## PdNi2Al (P4/mmm), under 2.5 GPa
PBEsol+DMFT results
largest long-lived d-shell local moment in the paramagnetic state: 0.221 μ_B
largest instantaneous d-shell moment m_inst: 1.006 μ_B
quasiparticle mass enhancement 1/Z: 1.827

## PdTl2F6 (Fm-3m)
r²SCAN results
lowest optical-branch frequency at the BZ center (negative for an imaginary mode): 44.16 cm-1
⟨ε∞⟩: 2.981
n_avg (long-wavelength limit, mean over directions): 1.727
birefringence Δn (ne − no): 0.000

## HfIrCuAl (F-43m)
HISS results
C44: 65.85 GPa
ν (Hill average): 0.382
longitudinal sound velocity vl (polycrystalline): 4.505 km s⁻¹
polycrystalline transverse sound velocity: 1.970 km s⁻¹
Debye temperature ΘD from the average sound velocity: 267.1 K

## RbNaZnS2 (C2/c)
SevenNet-0 (machine-learned potential) results
average volume per atom: 26.2 Å³/atom

## A15 Mo3Sn (Pm-3n), under biaxial strain of +0.8% in the (110) plane
PET-MAD-S 1.6 (machine-learned potential) results
E_strain: 2.308 meV/atom
average of the two in-plane principal stresses (tension taken as positive): 2.788 GPa

## Pb2GeSi9 (P3m1)
GGA-PBEsol results
C33: 139.3 GPa
C44: 29.87 GPa
ν (Hill average): 0.299
longitudinal sound velocity vl (polycrystalline): 5.106 km s⁻¹
polycrystalline transverse sound velocity: 2.734 km s⁻¹
Debye temperature ΘD from the average sound velocity: 320.4 K

## L12 TiIr3 (Pm-3m), -1% biaxial strain in the (001) plane
HSE results
calculated Eg: 0.00 eV

## TaWCu2 (Pm)
LDA results
electronic density of states near the Fermi level (within about 0.2 eV): 0.474 states/eV per atom
average electron speed at the Fermi level: 4.384 10⁵ m/s
direction-averaged Drude plasma frequency: 4.691 eV
orientationally averaged ρλ figure of merit: 11.99 10⁻¹⁶ Ω m²

## Sr2AgCuS4 (C2/m)
HSE12 results
calculated minimum direct energy gap: 1.442 eV

## Cd4SSe3 (R3m), +1% biaxial strain in the (0001) plane
GGA-PBEsol results
lowest optical-branch frequency at the BZ center (negative for an imaginary mode): 28.10 cm-1

## Au3Cu5 (Cmmm)
LDA results
electronic density of states near the Fermi level (within about 0.2 eV): 0.280 states/eV per atom

## Ba2ZrPbO6 (Fm-3m), under uniaxial strain of -1% in the [111] direction
MS0 results
E_strain: 1.049 meV/atom
uniaxial stress (+ tensile, − compressive): -1.910 GPa

## GeSi9C2 (Pmm2), uniaxially strained by +2.4% along [100], zero transverse strain
PET-MAD-S 1.6 (machine-learned potential) results
remark: without LO-TO splitting
highest-frequency Γ mode without LO–TO splitting: 644 cm-1

## HfSi2 (P6_222)
r²SCAN results
remark: without LO-TO splitting
highest-frequency Γ mode without LO–TO splitting: 353 cm-1

## CdGa4Sb4Se (R3m)
PET-OMAD-S (machine-learned potential) results
formation energy from the elements: -0.21 eV atom⁻¹

## Ti5Ta (P-62m)
HISS results
remark: doubtful: the cell is unstable against strain in DFT
bulk modulus: 147 GPa